Simulation summary

PBEsol ΔSCF on r2SCAN+rVV10 geometries gives a Hf atom (in C6H16HfN2; bonded to 2 N, and to 3 O of the surface) of reacted Hf(NEtMe)4 (split into C6H16HfN2 (on O and Si) and 2 × C3H8N (on Si)) on dried non-crystalline SiO2 with strained, surface-exposed Si and free OH at an areal density of 1.4 nm⁻² (adsorbed at an areal density of 0.69/nm²) (remark: not checked against measurements; one small patch, and a learned potential made the glass; the surface is metastable, as it has a lower form; other products may be lower; less sure for a transition metal in a compound) a Hf 4f7/2 binding energy shift relative to Hf bonded to 4 N in gas-phase Hf(NEtMe)4 of 1.18 eV.